Q: What does RPBE//rev-vdW-DF2 give for the reaction AlH3(N(CH3)3)* → AlH3* + N(CH3)3* on Mo(110) precovered with 10.7 F per nm² (1.12 nm² cell) (remark: the layer has a lower arrangement that the search missed; the barrier may be too high, as the path starts above the reactants' lowest state; the layer rearranges into a higher form than its reference, and a lower one may exist; only an estimate, as no saddle converged)?
A: The apparent activation barrier, referenced to the gas-phase reactant is -0.41 eV.

Q: What does RPBE//rev-vdW-DF2 give for the reaction Ru(C6H6)(chd)* → Ru(cyclo[CH2CHCHCHCHCH])(C6H6)* + H* on Ru(0001) precovered with 3.8 NH per nm² (1.59 nm² cell, chd: 1,3-cyclohexadiene) (remark: any barrier to entering the layer is left out)?
A: The apparent activation barrier, referenced to the gas-phase reactant is 1.63 eV.